ωB97M-V//r2SCAN+rVV10 predicts that the reaction Al* + 3 F* + 3 HNMe2(g) → Al vacancy + Al(NMe2)3(g) + 3 HF(g) at a top Al atom (originally bonded to 3 O and 3 F) on α-Al₂O₃(0001) slab with a fluorinated surface holding 15.3 F per nm² (A = 1.37 nm² per surface cell) (remark: r2SCAN+rVV10 missed its lab check on which materials etch; the last uptake includes an O atom's return to its site) has an energy of the overall reaction per atom removed of 7.75 eV.

rev-vdW-DF2//r2SCAN+rVV10 predicts that the reaction Al* + 3 F* + 2 Hacac(g) → Al vacancy + AlF(acac)2(g) + 2 HF(g) at a top Al atom (originally bonded to 5 F) on α-AlF₃(01-12), 5c site (A = 1.92 nm² per surface cell) (remark: r2SCAN+rVV10 missed its lab check on which materials etch) has an energy of the overall reaction per atom removed of 3.89 eV.

ωB97M-V//r2SCAN+rVV10 predicts that the etch reaction ZrF4(s) + 2 NH3(g) → ZrF4(NH3)2(g) of bulk crystalline ZrF₄ [C2/c] (remark: only r2SCAN+rVV10 has a lab check's verdict) has an energy of the overall reaction per atom removed of 0.72 eV.

RPBE//r2SCAN+rVV10 predicts that the reaction Hf* + 4 F* + 4 Ga(NMe2)3(g) → Hf vacancy + Hf(NMe2)4(g) + 4 GaF(NMe2)2(g) at a top Hf atom (originally bonded to 5 F and 1 O) on amorphous HfO₂ with 6.7 F/nm² (A = 1.19 nm² per surface cell) (remark: r2SCAN+rVV10 missed its lab check on which materials etch; one patch of a glass that a learned potential made; the surface is metastable, as it has a lower form) has an energy of the overall reaction per atom removed of 3.08 eV.

rev-vdW-DF2//r2SCAN+rVV10 gives the reaction Hf* + 4 F* + 3 H2(g) → Hf vacancy + HfH3F(g) + 3 HF(g) at a top Hf atom (originally bonded to 6 F) on amorphous form of HfF₄ (A = 1.39 nm² per surface cell) (remark: r2SCAN+rVV10 missed its lab check on which materials etch; one site of one small amorphous model) an energy of the overall reaction per atom removed of 9.05 eV.

ωB97M-V//r2SCAN+rVV10 predicts that the etch reaction ZnF2(s) + C2H6(g) → ZnF(C2H5)(g) + HF(g) of bulk crystalline ZnF₂ [P42/mnm] (remark: only r2SCAN+rVV10 has a lab check's verdict) has an energy of the overall reaction per atom removed of 3.43 eV.

ωB97M-V//r2SCAN+rVV10 gives the reaction Sc* + 3 F* + PMe3(g) → Sc vacancy + ScF3(PMe3)(g) at a top Sc atom (originally bonded to 5 F) on fivefold site of ScF₃(100) (A = 1.62 nm² per surface cell) (remark: not checked against measurements; the vacancy's form may be peculiar to r2SCAN+rVV10) an energy of the overall reaction per atom removed of 4.16 eV.

rev-vdW-DF2//r2SCAN+rVV10 gives the etch reaction YF3(s) + 2 H2(g) → YH2F(g) + 2 HF(g) of bulk crystalline YF₃ [Pnma] (remark: only r2SCAN+rVV10 has a lab check's verdict) an energy of the overall reaction per atom removed of 8.95 eV.

ωB97M-V//r2SCAN+rVV10 gives the reaction In* + 3 F* + SiI4(g) → In vacancy + InF2I(g) + SiFI3(g) at a top In atom (originally bonded to 3 O and 3 F) on F-covered bixbyite In₂O₃(111) with 3.4 F atoms per nm² (A = 1.78 nm² per surface cell) (remark: r2SCAN+rVV10 missed its lab check on which materials etch) an energy of the overall reaction per atom removed of 5.04 eV.

HSE06-D3(BJ)//r2SCAN+rVV10 gives the reaction Zn* + 2 HCl(g) + 2 CH3CN(g) → Zn vacancy holding 2 H + ZnCl2(CH3CN)2(g) at a top Zn atom (originally bonded to 3 O) on bare wz-ZnO(10-10) (A = 1.34 nm² per surface cell) (remark: not checked against measurements) an energy of the overall reaction per atom removed of -2.30 eV.

ωB97M-V//r2SCAN+rVV10 gives the reaction Ga* + 3 F* + 2 NH3(g) → Ga vacancy + GaF3(NH3)2(g) at a top Ga atom (originally bonded to 5 F) on fivefold site of GaF₃(01-12) (A = 2.01 nm² per surface cell) (remark: not checked against measurements) an energy of the overall reaction per atom removed of 1.94 eV.

ωB97M-V//r2SCAN+rVV10 gives the reaction Zr* + 4 F* + HI(g) → Zr vacancy + ZrF3I(g) + HF(g) at a top Zr atom (originally bonded to 6 F) on (100) face of β-ZrF₄ (A = 1.54 nm² per surface cell) (remark: r2SCAN+rVV10 missed its lab check on which materials etch) an energy of the overall reaction per atom removed of 3.84 eV.

ωB97M-V//r2SCAN+rVV10 predicts that the etch reaction NiCl2(s) + Htfac(g) → NiCl(tfac)(g) + HCl(g) (tfac = trifluoroacetylacetonate) of bulk crystalline NiCl₂ [R-3m] (remark: only r2SCAN+rVV10 has a lab check's verdict) has an energy of the overall reaction per atom removed of 2.33 eV.

ωB97M-V//r2SCAN+rVV10 gives the etch reaction LaF3(s) + 2 N2H4(g) → LaF3(N2H4)2(g) of bulk LaF3 [P-3c1] (remark: only r2SCAN+rVV10 has a lab check's verdict) an energy of the overall reaction per atom removed of 2.62 eV.